Simulation summary

HSE06 at r2SCAN's lattice gives a defect pair of a H interstitial defect and a H interstitial defect in C-type yttrium oxide (charge 0, C1 symmetry) (remark: the structure may be metastable in r2SCAN) a d_min(H–O) at the defect of 0.978 angstrom, a H···O distance to the nearest acceptor faced by the defect's H nearest to O of 1.995 angstrom and a d_min(H–Y) at the defect of 2.194 angstrom. PBEsol at r2SCAN's lattice gives a defect pair of a vacancy on the Be sublattice and a H interstitial defect in wurtzite beryllium oxide (charge -1, Cs symmetry) a hydrogen–oxygen bond distance in the defect center of 1.018 angstrom and a H···O distance from the defect H atom to the nearest acceptor it points toward of 2.064 angstrom. PBEsol at r2SCAN's lattice gives a H interstitial defect in alpha-tin monoxide (charge +1, C1 but nearly Cs symmetry) (remark: the structure may be metastable in r2SCAN) a hydrogen–oxygen bond distance in the defect center of 1.002 angstrom.